According to r2SCAN+rVV10, hexagonal 4H-SiC(11-20), initially bare, with Br adsorbed at 14.9 per nm² (periodic surface cell, 1.07 nm² in area) (remark: a rebuilt layer, which a real surface needn't reach) has a ⟨q_Bader⟩ before modification, lifted surface Si bonded to 3 added Br of 2.75 e and a mean Bader charge after the modification, lifted surface Si bonded to 3 Br of the added atoms of 2.76 e.